Computed values

When the reaction Sr-O + NH3 → Sr-NH2 + H-O of one molecule with one Sr-O bond in amorphous SrTiO3 (at one 2.79 Å bond picked as typical, with the attacked Sr bonded to 8 O, and the leaving O to 3 Ti and 2 Sr at angles of 75°, 83°, 88° and 161° to the bond) is calculated with r2SCAN+rVV10 (remark: this method missed its lab check on reaction energies; a learned potential made the glass; other bonds change too; the search is unsure in glasses with a metal; the attacked bond doesn't fully break), the free energy of reaction (each gas at 1 bar, 25 °C) is 1.80 eV, the free energy of reaction (each gas at 1 bar, 400 °C) is 2.46 eV and the free energy of reaction (each gas at 1 bar, 900 °C) is 3.30 eV.